{"formula": "MgWF6", "sg": "Fm-3m", "xc": "r2SCAN", "remark": "doubtful: the average over energy may be far from the value at the Fermi level itself, and can even change the other way", "DOS within ~0.2 eV of E_F [states/eV per atom]": 1.826}